DFT results

* tetragonal Li$_{2}$Mn$_{3}$O$_{4}$ (P$\bar{4}$): HSE06 calculated smallest direct gap 2.82 eV